{"formula": "polar orthorhombic (Pca21) HfO2 with Ti on 6.25% of the cation sites", "case": "(111) film at +1% biaxial strain, one quasi-random Hf30Ti2O64 cell, lowest unconstrained path found for polarization reversal in 32 formula units", "xc": "r²SCAN+rVV10", "volume per cation site (at the transition state) [Å³]": 34.74, "calculated band gap (at the transition state) [eV]": 3.8}
{"formula": "wurtzite GaN with Ca on 16.7% of the cation sites and Si on 16.7% of the cation sites", "case": "stress-free, one quasi-random Ga32Ca8Si8N48 cell", "xc": "r²SCAN+rVV10", "volume per cation site [Å³]": 23.56, "c/a ratio": 1.610, "mean internal parameter u": 0.3803}
{"formula": "layered hexagonal (held flat) AlN with Zn on 16.7% of the cation sites and Hf on 16.7% of the cation sites", "case": "stress-free, one quasi-random Al32Zn8Hf8N48 cell", "xc": "r²SCAN+rVV10", "volume per cation site [Å³]": 21.52, "c/a ratio": 1.280}
{"formula": "polar Pca2₁ phase of ZrO2 with 6.25 cat.% Sc and compensating vacancies on 1.56% of O sites", "case": "(001) film, biaxial strain ε = -1%, one quasi-random cation arrangement in a Zr30Sc2O63 cell", "xc": "r²SCAN+rVV10", "volume per cation site [Å³]": 33.44, "mean polar displacement of the anions from their fluorite sites [Å]": 0.279, "mean in-plane stress (positive if tensile) [GPa]": -4.6}
{"formula": "non-polar Pbcn phase of HfO2 with 3.12% of the cations replaced by Ba and 1.56% of the O sites vacant for charge compensation", "case": "coherent with the (001) plane of the polar phase at -2% biaxial strain, in its own most stable orientation, one SQS supercell (Hf31BaO63)", "xc": "r²SCAN+rVV10", "volume per cation site [Å³]": 36.22, "mean in-plane stress (positive if tensile) [GPa]": -2.8}
{"formula": "t-phase HfO2 (space group P42/nmc) with 6.25 cation% Si", "case": "coherent with the (111) plane of the polar phase at +2% biaxial strain, in its own most stable orientation, one SQS supercell (Hf30Si2O64)", "xc": "r²SCAN+rVV10", "remark": "the tetragonal cell is distorted, and is tetragonal only on average", "volume per cation site [Å³]": 33.32, "mean in-plane stress (positive if tensile) [GPa]": 1.7}
{"formula": "polar orthorhombic (Pca21) ZrO2 with Y on 3.12% of the cation sites, Ga on 3.12% of the cation sites and compensating vacancies on 1.56% of the O sites", "case": "stress-free, one quasi-random Zr30YGaO63 cell, uniform polarization reversal with the polar and spacer layers swapping roles", "xc": "r²SCAN+rVV10", "volume per cation site (at the transition state) [Å³]": 34.05, "calculated band gap (at the transition state) [eV]": 4.2}
{"formula": "wurtzite-type AlN with lanthanum substituted on 8.33% of the cation sites", "case": "(0001) film, equibiaxial strain +3%, one SQS realization (Al44La4N48), lowest unconstrained path found for polarization switching in 48 f.u.", "xc": "r²SCAN+rVV10", "volume per cation site (at the transition state) [Å³]": 23.52, "c/a ratio (at the transition state)": 1.546, "calculated band gap (at the transition state) [eV]": 3.2}
{"formula": "Sr-doped layered hexagonal ZnO (4.17% of cation sites, layers held flat)", "case": "fully relaxed, single Zn46Sr2O48 SQS", "xc": "r²SCAN+rVV10", "volume per cation site [Å³]": 23.02, "c/a ratio": 1.306}
{"formula": "polar orthorhombic (Pca21) Hf0.5Zr0.5O2 with Ti on 6.25% of the cation sites", "case": "(111) film, +1% biaxial strain, Hf15Zr15Ti2O64 SQS cell, homogeneous polarization switching via the tetragonal phase", "xc": "r²SCAN+rVV10", "volume per cation site (at the transition state) [Å³]": 33.59, "calculated band gap (at the transition state) [eV]": 3.6}
{"formula": "wurtzite-type AlN with indium substituted on 16.7% of the cation sites", "case": "fully relaxed, single Al40In8N48 SQS", "xc": "r²SCAN+rVV10", "volume per cation site [Å³]": 22.22, "c/a ratio": 1.608, "mean internal parameter u": 0.3806}
{"formula": "In+Ta co-substituted ZrO2 with the tetragonal P42/nmc structure (cation-site fractions: 6.25% In, 6.25% Ta)", "case": "fully relaxed, single Zr28In2Ta2O64 SQS", "xc": "r²SCAN+rVV10", "volume per cation site [Å³]": 33.68}
{"formula": "wurtzite Al0.67Sc0.33N doped with Hf (6.25% of cation sites), charge-compensated by cation vacancies (2.08% of cation sites)", "case": "zero stress, single Al28Sc16Hf3N48 SQS, homogeneous polarization switching via the nonpolar h-BN-like phase", "xc": "r²SCAN+rVV10", "volume per cation site (at the transition state) [Å³]": 22.58, "c/a ratio (at the transition state)": 1.289, "calculated band gap (at the transition state) [eV]": 2.1}
{"formula": "polar orthorhombic (Pca21) ZrO2 with Ti on 6.25% of the cation sites", "case": "(111) film at +2% biaxial strain, one quasi-random Zr30Ti2O64 cell, uniform polarization reversal with the polar and spacer layers swapping roles", "xc": "r²SCAN+rVV10", "volume per cation site (at the transition state) [Å³]": 34.25, "calculated band gap (at the transition state) [eV]": 3.6}
{"formula": "Hf0.5Zr0.5O2:Ge (polar orthorhombic, Pca2_1) with Ge on 3.12% of cation sites and 3.12% of O sites vacant, the vacancies uncompensated", "case": "fully relaxed, single Zr16Hf15GeO62 SQS", "xc": "r²SCAN+rVV10", "volume per cation site [Å³]": 33.58, "mean polar displacement of the anions from their fluorite sites [Å]": 0.262}
{"formula": "antipolar orthorhombic (Pbca) ZrO2 with Ge on 6.25% of the cation sites", "case": "clamped to the polar phase's (111) plane at +1% biaxial strain, in its own lowest orientation, one quasi-random Zr30Ge2O64 cell", "xc": "r²SCAN+rVV10", "volume per cation site [Å³]": 33.94, "mean in-plane stress (positive if tensile) [GPa]": 5.6}
{"formula": "antipolar Pbca polymorph of ZrO2 containing 3.12% scandium in its cation sublattice and 1.56% fluorine in its anion sublattice", "case": "fully relaxed, single Zr31ScO63F SQS", "xc": "r²SCAN+rVV10", "volume per cation site [Å³]": 33.63}
{"formula": "wurtzite AlN with Zn on 33.3% of the cation sites and V on 16.7% of the cation sites", "case": "stress-free, one quasi-random Al24Zn16V8N48 cell", "xc": "r²SCAN+rVV10", "volume per cation site [Å³]": 21.96, "c/a ratio": 1.599, "mean internal parameter u": 0.3812}
{"formula": "polar Pca2₁ phase of HfO2 with 3.12 cat.% Ca and compensating vacancies on 1.56% of O sites", "case": "(001)-oriented film at 0% epitaxial strain, biaxial, one Hf31CaO63 special quasirandom structure, uniform switching through the Pbcm phase, oxygen ions passing through the cation planes", "xc": "r²SCAN+rVV10", "volume per cation site (at the transition state) [Å³]": 32.52, "calculated band gap (at the transition state) [eV]": 3.8}
{"formula": "wurtzite AlN with 25% Mg and 25% Sn on the cation sublattice", "case": "fully relaxed, single Al24Mg12Sn12N48 SQS", "xc": "r²SCAN+rVV10", "volume per cation site [Å³]": 24.01, "c/a ratio": 1.597, "mean internal parameter u": 0.3822}
{"formula": "HfO2 (T phase, P42/nmc symmetry)", "case": "on a (001) polar-phase template at -2% epitaxial strain, each phase in its own minimum-energy orientation", "xc": "r²SCAN+rVV10", "volume per cation site [Å³]": 32.76, "mean in-plane stress (positive if tensile) [GPa]": -3.0}
{"formula": "polar orthorhombic (Pca21) ZrO2 with Si on 6.25% of the cation sites", "case": "(111) film, equibiaxial strain -2%, one SQS realization (Zr30Si2O64), lowest unconstrained path found for polarization switching in 32 f.u.", "xc": "r²SCAN+rVV10", "remark": "the polar phase is strongly distorted", "volume per cation site (at the transition state) [Å³]": 32.96, "calculated band gap (at the transition state) [eV]": 4.2}
{"formula": "polar orthorhombic (Pca21) HfO2 with Al on 6.25% of the cation sites and compensating vacancies on 1.56% of the O sites", "case": "stress-free, one quasi-random Hf30Al2O63 cell, uniform polarization reversal through the tetragonal structure", "xc": "r²SCAN+rVV10", "remark": "the tetragonal structure is distorted", "volume per cation site (at the transition state) [Å³]": 33.11, "calculated band gap (at the transition state) [eV]": 4.3}
{"formula": "wurtzite GaN with Mg on 12.5% of the cation sites and Hf on 12.5% of the cation sites", "case": "stress-free, one quasi-random Ga36Mg6Hf6N48 cell, uniform polarization reversal through the layered hexagonal structure", "xc": "r²SCAN+rVV10", "volume per cation site (at the transition state) [Å³]": 23.01, "c/a ratio (at the transition state)": 1.361, "calculated band gap (at the transition state) [eV]": 1.7}
{"formula": "polar orthorhombic (Pca21) ZrO2 with Sc on 12.5% of the cation sites and Ta on 12.5% of the cation sites", "case": "stress-free, one quasi-random Zr24Sc4Ta4O64 cell, uniform polarization reversal with oxygen crossing the cation planes, through Pbcm", "xc": "r²SCAN+rVV10", "volume per cation site (at the transition state) [Å³]": 32.60, "calculated band gap (at the transition state) [eV]": 4.0}
{"formula": "polar Pca2₁ phase of HfO2 with 3.12 cat.% Mg and compensating vacancies on 1.56% of O sites", "case": "(111)-oriented film at 0% epitaxial strain, biaxial, one Hf31MgO63 special quasirandom structure, uniform switching in which polar layers become spacers and vice versa", "xc": "r²SCAN+rVV10", "remark": "another path to the same state is lower", "volume per cation site (at the transition state) [Å³]": 34.68, "calculated band gap (at the transition state) [eV]": 4.5}
{"formula": "t-phase ZrO2 (space group P42/nmc) with 9.38 cation% Ge", "case": "fully relaxed, single Zr29Ge3O64 SQS", "xc": "r²SCAN+rVV10", "volume per cation site [Å³]": 33.36}
{"formula": "antipolar o-HfO2 (Pbca) with 6.25% Co cation substitution compensated by 3.12% vacancies on the O sublattice", "case": "fully relaxed, single Hf30Co2O62 SQS", "xc": "r²SCAN+rVV10", "volume per cation site [Å³]": 32.85, "net spin moment of the cell (from a start with parallel spins) [μB]": 6}
{"formula": "wurtzite-type GaN with scandium substituted on 16.7% of the cation sites", "case": "(0001) film, equibiaxial strain -2%, one SQS realization (Ga40Sc8N48), lowest unconstrained path found for polarization switching in 48 f.u.", "xc": "r²SCAN+rVV10", "volume per cation site (at the transition state) [Å³]": 23.45, "c/a ratio (at the transition state)": 1.699, "calculated band gap (at the transition state) [eV]": 2.6}
{"formula": "non-polar orthorhombic (Pbcn) HfO2 with Sr on 3.12% of the cation sites and compensating vacancies on 1.56% of the O sites", "case": "clamped to the polar phase's (001) plane at -1% biaxial strain, in its own lowest orientation, one quasi-random Hf31SrO63 cell", "xc": "r²SCAN+rVV10", "volume per cation site [Å³]": 36.24, "mean in-plane stress (positive if tensile) [GPa]": 0.6}
{"formula": "antipolar orthorhombic (Pbca) ZrO2 with Bi on 12.5% of the cation sites and compensating vacancies on 3.12% of the O sites", "case": "stress-free, one quasi-random Zr28Bi4O62 cell", "xc": "r²SCAN+rVV10", "volume per cation site [Å³]": 34.71}
{"formula": "wurtzite-type GaN with gadolinium substituted on 16.7% of the cation sites", "case": "(0001) film, equibiaxial strain +3%, one SQS realization (Ga40Gd8N48), lowest unconstrained path found for polarization switching in 48 f.u.", "xc": "r²SCAN+rVV10", "remark": "4f levels left out", "volume per cation site (at the transition state) [Å³]": 25.79, "c/a ratio (at the transition state)": 1.530, "calculated band gap (at the transition state) [eV]": 1.7}